Computed values

[LAK on r2SCAN geometries] reduced-density amorphous InGaZnO₄ (ρ = 5.24 g cm⁻³), In atom (bonded to 5 O; 3.28 Å from the defect) at an O vacancy (charge 0; the missing O was bonded to 1 In, 1 Ga and 1 Zn; nearest metals Ga at 1.5 Å, Zn at 1.7 Å, In at 2.3 Å, Zn at 3.0 Å and Zn at 3.2 Å) (remark: such values missed their lab check, which had only other elements; a learned potential made the glass; the structure isn't a minimum in HSE06): ¹¹⁵In C_Q = -146 MHz
[DFT (r2SCAN)] amorphous multicomponent oxide with In, Ga and Zn cations in a mole ratio of 5:1:3, In atom (with a share of the trapped electrons; neighbours O at 2.26, 2.32, 2.47 and 2.51 Å; nearest metal Ga at 3.12 Å; 3.08 Å from the defect) at interstitial H (charge -1; as a hydroxyl; nearest metals Zn at 2.4 Å, In at 2.5 Å, In at 2.6 Å, In at 2.9 Å and In at 3.1 Å) (remark: such values missed their lab check, which had only other elements; a learned potential made the glass; it may ionize in a larger cell; metals trap two of the electrons, and in HSE06 such forms are almost never as stable as charge +1; includes a lasting rearrangement of the glass): ¹¹⁵In C_Q = -206 MHz, quadrupole asymmetry parameter η = 0.44
[HSE06 on r2SCAN geometries] amorphous multicomponent oxide with In, Ga and Zn cations in a mole ratio of 4:2:3, In atom (bonded to 6 O; 3.81 Å from the defect) at an O vacancy (charge 0; the missing O was bonded to 2 In and 2 Ga; nearest metals Ga at 1.5 Å, Ga at 1.9 Å, In at 2.4 Å, In at 2.5 Å and Zn at 3.5 Å) (remark: such values missed their lab check, which had only other elements; a learned potential made the glass; it may ionize in a larger cell): ¹¹⁵In C_Q = -257 MHz
[DFT (r2SCAN)] non-crystalline In₂O₃, In atom (bonded to 6 O at 2.11 to 2.56 Å), defect-free, quenched sample 1 (remark: such values missed their lab check, which had only other elements; a learned potential made the glass): ¹¹⁵In C_Q = -212 MHz, quadrupole asymmetry parameter η = 0.63
[DFT (r2SCAN)] amorphous multicomponent oxide with In, Ga and Zn cations in a mole ratio of 3:1:1, In atom (bonded to 6 O at 2.12 to 2.45 Å), defect-free, quenched sample 2 (remark: such values missed their lab check, which had only other elements; a learned potential made the glass; the sign means little, as η is near 1): ¹¹⁵In C_Q = -179 MHz, quadrupole asymmetry parameter η = 0.91
[r2SCAN with semicore states] amorphous In-Ga-Zn oxide (In:Ga:Zn = 2:1:3), In atom (bonded to 6 O at 2.12 to 2.35 Å), defect-free, quenched sample 1 (remark: such values missed their lab check, which had only other elements; a learned potential made the glass): ¹¹⁵In C_Q = 256 MHz
[DFT (r2SCAN)] amorphous In-Zn oxide (In:Zn = 1:1), In atom (bonded to 5 O; 3.62 Å from the defect) at an O vacancy holding one H (charge +1; as H on metal; the missing O was bonded to 1 In and 3 Zn; nearest metals Zn at 1.9 Å, Zn at 2.0 Å, Zn at 2.2 Å, In at 2.4 Å and Zn at 3.0 Å) (remark: such values missed their lab check, which had only other elements; a learned potential made the glass): ¹¹⁵In C_Q = -312 MHz, quadrupole asymmetry parameter η = 0.15
[DFT (r2SCAN)] amorphous multicomponent oxide with In, Ga and Zn cations in a mole ratio of 2:1:2, In atom (bonded to 6 O at 2.09 to 2.46 Å), defect-free, quenched sample 2 (remark: such values missed their lab check, which had only other elements; a learned potential made the glass): ¹¹⁵In C_Q = 262 MHz, quadrupole asymmetry parameter η = 0.11
[DFT (r2SCAN)] amorphous multicomponent oxide with In, Ga and Zn cations in a mole ratio of 2:2:1, In atom (with a share of the trapped electrons; neighbours O at 2.06, 2.13 and 2.32 Å; nearest metal In at 2.83 Å; 2.84 Å from the defect) at interstitial H (charge -1; as a hydroxyl; nearest metals Ga at 2.4 Å, Zn at 2.4 Å, Ga at 2.6 Å, In at 2.8 Å and Zn at 2.9 Å) (remark: such values missed their lab check, which had only other elements; a learned potential made the glass; it may ionize in a larger cell; metals trap two of the electrons, and in HSE06 such forms are almost never as stable as charge +1): ¹¹⁵In C_Q = -349 MHz, quadrupole asymmetry parameter η = 0.82
[DFT (r2SCAN)] amorphous In-Ga-Zn oxide (In:Ga:Zn = 2:1:1), In atom (bonded to 6 O; 3.87 Å from the defect) (the lower in coupling of 2 such) at an O vacancy holding two H (charge 0; as two H on metals; the missing O was bonded to 2 In and 2 Zn; nearest metals Zn at 2.0 Å, In at 2.1 Å, In at 2.2 Å, Zn at 2.5 Å and Zn at 3.4 Å) (remark: such values missed their lab check, which had only other elements; a learned potential made the glass): ¹¹⁵In C_Q = -84 MHz, quadrupole asymmetry parameter η = 0.21
[r2SCAN with semicore states] amorphous In-Ga-Zn oxide (In:Ga:Zn = 1:1:2), In atom (bonded to 5 O at 2.08 to 2.24 Å), defect-free, quenched sample 5 (remark: such values missed their lab check, which had only other elements; a learned potential made the glass): ¹¹⁵In C_Q = 93 MHz